rev-vdW-DF2//r2SCAN+rVV10 predicts that the reaction SiCl2* → SiCl* + Cl* (decomposition of an adsorbed fragment; the group's Cl moves to a surface Si atom that is bonded to its site) bridging neighbouring atoms of two dimers in one row (Si and Si) on otherwise adsorbate-free Si(001)-(2×1) (2.36 nm² slab cell) (remark: not checked against measurements; a state with two lone dangling bonds may have a lower, spin-polarized form) has a reaction energy (negative = exothermic) of -0.46 eV.
scalar-relativistic r2SCAN gives a single gas-phase pair of neutral Zn and Au atoms (lowest-lying state found, rV(r)/(Z_1Z_2) in atomic units) (remark: not checked against measurements) an interatomic screening function at 0.35 Å separation of 0.0846, an interatomic screening function at 0.4 Å separation of 0.0660, an interatomic screening function at 0.45 Å separation of 0.0524, an interatomic screening function at 0.5 Å separation of 0.0418, an interatomic screening function at 0.6 Å separation of 0.0264 and an interatomic screening function at 0.7 Å separation of 0.0170.
r2SCAN+rVV10 predicts that Mn-doped polar orthorhombic HfO2 (Pca2₁) with Mn on 6.25% of cation sites and charge-compensating vacancies on 3.12% of O sites (fully relaxed Hf30Mn2O62 supercell, one special quasi-random structure) has a ρ of 10.099 g/cc and an effective phonon frequency of the polar modes of 307 cm⁻¹.
rev-vdW-DF2 gives MoF6 adsorbed on bare Rh(111) (coverage 1.01 per nm², intact) a shortest Mo-Rh bond length between adsorbate and surface of 2.31 Å.